DFT results

formula  system  theory  remark  result
α-Al2O3  interstitial nitrogen, charge +3, atom: O with 1 N at 1.43 Å and 2 Al at 1.94 to 1.97 Å, 1.4 Å from the defect  r²SCAN ΔSCF  such values missed their lab check; metastable, as the same atoms form a lower defect  O 1s BE shift vs. pristine crystal 4.00 eV; initial-state contribution to the O 1s core-level shift relative to the perfect crystal 4.52 eV; final-state contribution to the O 1s core-level shift relative to the perfect crystal -0.52 eV
the reaction Ir(MeCp)(chd)(g) + 24 H2O(g) → Ir(s) + 12 CO2(g) + 63/2 H2(g)  chd: 1,3-cyclohexadiene  r²SCAN+rVV10//rev-vdW-DF2  this method missed its lab check, putting depositions too far uphill  ΔE_elec of reaction 12.70 eV; free energy change of the reaction at 200 °C, 1 bar of each gas -2.27 eV; free energy change of the reaction at 300 °C, 1 bar of each gas -4.23 eV; free energy change of the reaction at 400 °C, 1 bar of each gas -6.28 eV
atomic N adsorbed on Ru(0001) precovered with 9.8 NH per nm²  1.02 nm² cell  optB88-vdW//rev-vdW-DF2  the same calculation in rev-vdW-DF2 missed its lab check on clean surfaces  formation energy referenced to gas-phase NH3 and H2 0.85 eV; ΔΔE_ads vs. clean surface (positive = weaker binding) 1.23 eV
pair of neutral O and W atoms in vacuum  lowest electronic state identified  scalar-relativistic r²SCAN  -  energy separation of the two lowest-lying electronic configurations found at an internuclear distance of 1 Å 0.05 eV; energy separation of the two lowest-lying electronic configurations found at an internuclear distance of 1.1 Å 0.64 eV; energy separation of the two lowest-lying electronic configurations found at an internuclear distance of 1.2 Å 0.72 eV; energy separation of the two lowest-lying electronic configurations found at an internuclear distance of 1.3 Å 0.77 eV; energy separation of the two lowest-lying electronic configurations found at an internuclear distance of 1.4 Å 0.80 eV; energy separation of the two lowest-lying electronic configurations found at an internuclear distance of 1.5 Å 0.80 eV
non-crystalline SiO2 with free OH at an areal density of 1.4 nm⁻²  etch step (*O)2SiF2 + Cl2(g) → (*O)SiClF2 + *OCl (Cl2 breaking the Si-O back bond; once the site has reacted with 1 HF), fourfold-coordinated Si, initially 1.58/1.58 Å from its F neighbors and 1.59/1.60 Å from its O neighbors, 1.59 Å bond dissociates, 1.45 nm² simulation cell  transition-state theory on HSE06-D3(BJ)//r²SCAN+rVV10 with a CCSD(T) cluster correction  r2SCAN+rVV10 missed its lab check on barriers; a lower path may exist; one patch of a glass that a learned potential made; one site of one small amorphous model; the surface is metastable, as it has a lower form  common logarithm of the rate in s⁻¹ per empty site for crossing the barrier from the gas at 1 Torr and 25 °C -53.3; common logarithm of the rate in s⁻¹ per empty site for crossing the barrier from the gas at 1 Torr and 250 °C -29.5; common logarithm of the rate in s⁻¹ per empty site for crossing the barrier from the gas at 1 Torr and 600 °C -16.8; base-10 logarithm of the first-order rate constant in s⁻¹ for reaction of the adsorbed reactant at 25 °C -49.5; base-10 logarithm of the first-order rate constant in s⁻¹ for reaction of the adsorbed reactant at 250 °C -23.3; base-10 logarithm of the first-order rate constant in s⁻¹ for reaction of the adsorbed reactant at 600 °C -9.3
polar orthorhombic (Pca21) Hf0.5Zr0.5O2 with Al on 3.12% of the cation sites and Ta on 3.12% of the cation sites  stress-free, one quasi-random Hf15Zr15AlTaO64 cell, uniform polarization reversal through the tetragonal structure  GGA-PBEsol  the same calculation in r2SCAN+rVV10 missed its lab check; real films switch at far lower fields  intrinsic switching field from the maximum slope of the energy path, forward 13.1 MV/cm; intrinsic coercive field for backward switching, from the steepest slope of the energy path 11.9 MV/cm
gas-phase reaction e + Ti(O)H2 → TiH2⁺ + O + 2e with rearrangement of the fragment ion  -  CCSD(T)//ωB97X-D3(BJ)  not checked against measurements; a large triples correction  minimum energy thermochemically required for the reaction at 0 K 14.41 eV
an O vacancy with added H near the interface of amorphous Al2O3 on amorphous SiO2  1.2 Å into the amorphous Al2O3 from interface 1  TASK  one site in one model; the passivant doesn't stay bonded at the defect; includes a wider rearrangement of the stack; the same calculation in HSE06 missed its lab check  trap energy E_T − E_V for the +3/+1 transition, with respect to the a-Al2O3 valence band 1.98 eV
a-InGaZnO4 (cooling rate 270 K/ps)  O atom (bonded to 1 In, 1 Ga and 2 Zn; 3.18 Å from the defect) at an O vacancy holding one H (charge +1; as H on metal; the missing O was bonded to 1 In and 3 Zn; nearest metals Zn at 1.9 Å, Zn at 2.3 Å, In at 2.6 Å, Zn at 2.9 Å and Ga at 3.2 Å)  LAK on r²SCAN geometries  such values missed their lab check; a learned potential made the glass; includes a lasting rearrangement of the glass  NQCC C_Q for ¹⁷O 2.49 MHz
breakdown of RhH(PF3)3 already adsorbed on Al/Rh-terminated RhAl(110) into RhH(PF3)2* and PF3*  -  optB88-vdW//rev-vdW-DF2  this method puts whole depositions too far uphill  ΔE of reaction with adsorbates at infinite separation -0.66 eV
otherwise hydrogen-covered germanium (001)-(2×1) surface  reaction Si2H5* → SiH* + SiH4(g) (elimination from an adsorbed fragment; the group's SiH3 leaves with one of its own H atoms) at the two atoms of one dimer (Ge-Si2H5 and Ge-H), in-plane supercell area 2.56 nm²  ωB97M-V//r²SCAN+rVV10 with a CCSD(T) cluster correction  not checked against measurements  activation energy from the start of the reaction path 1.88 eV; E_a,rev (from adsorbed products) 0.13 eV; overall energy barrier including desorption (largest rise from any state to a later one) 2.07 eV
single Mo adatom on monolayer MoS2 under 1.5% of biaxial tension  -  r²SCAN+rVV10  -  distance to the closest S atom at the transition state for the easiest surface hop 2.55 Å; vertical distance above the clean surface's outermost atom at the saddle of the minimum-barrier hop 1.98 Å; q_Bader at the saddle point of the easiest hop 0.56 e; size of the adatom's Hirshfeld spin moment at the activated state of the easiest hop 4.76 Bohr magnetons